First-principles data

1. PbSnSTe in P2/m, No. 10: AM05 (remark: doubtful: it includes the strain energy of another functional's geometry) E_form -0.4 eV atom⁻¹
2. C31H16Br2N9 in P-1, at 3 GPa: DFT (LDA) (remark: doubtful: the gap is so narrow that the bands may be crossed or inverted) theoretical E_g^dir 0.093 eV
3. VFe2Pt2 in C2/m, No. 12, +2% uniaxial strain along [010]: DFT (r2SCAN) (remark: doubtful) N(E) within ~0.2 eV of E_F 0.674 states/eV per atom, spin polarization ratio near the Fermi energy -23.98 %, max. atomic spin moment m_s 3.009 Bohr magnetons
4. open-framework Si (Si24), +1.6% uniaxial strain along [001]: modified Tersoff (force field) (remark: doubtful: it relaxed to a cell whose proportions differ from the given one's by over 8%) energy difference ΔE with respect to the unstrained lattice 2.091 meV atom⁻¹, σ (uniaxial, tension positive) 1.952 GPa
5. PbGeBr4 in C2, No. 5: DFT (LDA) (remark: doubtful) E_form -1.0 eV atom⁻¹
6. NbV2Si6 in C222, on the lattice of NbV2Ge6: DFT (r2SCAN) average nearest-neighbor distance ⟨d_NN⟩ 2.585 Å, average first-shell bond length around the Si site 2.842 Å
7. CuHgAlSe3 in Cm, No. 8: SevenNet-l3i5 (machine-learned potential) compression modulus 54 GPa
8. 4Hb-TaS2, -1.5% uniaxial strain along [1-100]: r2SCAN+D3(BJ) theoretical E_g 0.0 eV